Computed values

crystal  case  theory  remark  out-of-plane kinetic energy of the departing fragment at 14.46 fs [eV]  out-of-plane kinetic energy of the departing fragment at 27.07 fs [eV]  out-of-plane kinetic energy of the departing fragment at 44.39 fs [eV]  out-of-plane kinetic energy of the departing fragment at 65.39 fs [eV]  out-of-plane kinetic energy of the departing fragment at 86.39 fs [eV]  out-of-plane kinetic energy of the departing fragment at 112.9 fs [eV]
reconstructed bare monoclinic HfO2(001) with 2.8 nm⁻² of O sites then each taken by 2 Cl  recoil ejection of HfCl from the surface, outward-normal kick to the whole HfCl group incl. shared ligands, 4 Hf-O, 1 Hf-Cl and 1 Cl-Hf bonds to the surface, Hf 3.39 Å below the highest atom, 1.06 nm² cell, 0 K, one trajectory, 17.78 eV recoil, departing fragment = kicked atoms plus ligands that stayed on them, minus any that broke away  r2SCAN molecular dynamics  may be off, as the trajectory didn't conserve energy well  15.28  11.90  8.51  6.23  4.61  3.40